Calculated properties

When a-Al2O3 with a Fe3In overlayer is calculated with r2SCAN with HSE06 band edges (remark: a learned potential made the glass; doubtful), the Φ_Bp is 4.12 eV.
When BeMg on amorphous ZrO2 is calculated with r2SCAN with HSE06 band edges (remark: a learned potential made the glass; doubtful), the Φ_Bp is 4.40 eV.
We ran r2SCAN with HSE06 band edges on Pt3Ti on amorphous HfO2 (remark: a learned potential made the glass; doubtful) and found that its Φ_Bp is 3.29 eV.
We ran r2SCAN with hybrid band edges on the 4H-SiC–a-LaTaO4 interface (remark: a learned potential made the glass) and found that its valence band offset (barrier for holes) is 2.20 eV.
When a hexagonal ScTe(10-10)/rhombohedral Bi2Se3(0001) stack is calculated with r2SCAN+rVV10 with HSE06 band edges (remark: this method failed a lab check: a barrier's change between two metals on one substrate), the Φ_Bp is 1.24 eV.
When Bi3Sr on amorphous HfO2 is calculated with r2SCAN with HSE06 band edges (remark: a learned potential made the glass; doubtful), the Φ_Bp is 4.32 eV.
When a-HfSiO4 with a Ni3Zn overlayer is calculated with r2SCAN with HSE06 band edges (remark: a learned potential made the glass; doubtful), the Φ_Bp is 4.43 eV.
When the GaN–a-Hf0.7Sc0.3O1.85 interface is calculated with r2SCAN with hybrid band edges (remark: a learned potential made the glass), the valence band offset (barrier for holes) is 1.11 eV.
We ran r2SCAN with HSE06 band edges on a-ZrO2 with a MoRu overlayer (remark: a learned potential made the glass; doubtful) and found that its Φ_Bp is 3.75 eV.
When the GaN–a-Si0.6Ba0.4O1.6 interface is calculated with r2SCAN with hybrid band edges (remark: a learned potential made the glass), the valence band offset (barrier for holes) is 1.68 eV.
We ran r2SCAN with hybrid band edges on the GaN–a-Si0.7Ba0.3O1.7 interface (remark: a learned potential made the glass) and found that its valence band offset (barrier for holes) is 1.63 eV.
When a-Al2O3 with a Nb3Ti overlayer is calculated with r2SCAN with HSE06 band edges (remark: a learned potential made the glass; doubtful), the Φ_Bp is 4.55 eV.
When a-HfSiO4 with a Hf3Ru overlayer is calculated with r2SCAN with HSE06 band edges (remark: a learned potential made the glass; doubtful), the Φ_Bp is 4.84 eV.
We ran r2SCAN with HSE06 band edges on a-Al2O3 with a CdW overlayer (remark: a learned potential made the glass; doubtful) and found that its Φ_Bp is 4.44 eV.
We ran r2SCAN+rVV10 with HSE06 band edges on Bi2Te3 monolayer contacted by V(110) (remark: the sheet didn't stay whole; this method failed a lab check: a barrier's change between two contacts, against spectra) and found that its Φ_Bp is 1.03 eV.
When a-SiO2 with a Mo3Ir overlayer is calculated with r2SCAN with HSE06 band edges (remark: a learned potential made the glass; doubtful), the Φ_Bp is 4.97 eV.
We ran r2SCAN with HSE06 band edges on ReTc on amorphous SiO2 (remark: a learned potential made the glass; doubtful) and found that its Φ_Bp is 5.08 eV.
When a-ZrO2 with a Mo3Y overlayer is calculated with r2SCAN with HSE06 band edges (remark: a learned potential made the glass; doubtful), the Φ_Bp is 4.33 eV.
When a-Al2O3 with an AuIr overlayer is calculated with r2SCAN with HSE06 band edges (remark: a learned potential made the glass; doubtful), the Φ_Bp is 3.40 eV.
When a-ZrO2 with a MnTi overlayer is calculated with r2SCAN with HSE06 band edges (remark: a learned potential made the glass; doubtful), the Φ_Bp is 4.12 eV.
We ran r2SCAN with HSE06 band edges on a-HfO2 with an Ag3Ni overlayer (remark: a learned potential made the glass; doubtful) and found that its Φ_Bp is 3.73 eV.
We ran r2SCAN with HSE06 band edges on a-HfO2 with a BiW overlayer (remark: a learned potential made the glass; doubtful) and found that its Φ_Bp is 3.68 eV.
When Nb3Sb on amorphous ZrO2 is calculated with r2SCAN with HSE06 band edges (remark: a learned potential made the glass; doubtful), the Φ_Bp is 3.88 eV.
We ran r2SCAN+rVV10 with HSE06 band edges on BiOCl monolayer contacted by Al(100) (remark: this method failed a lab check: a barrier's change between two contacts, against spectra) and found that its Φ_Bp is 3.71 eV.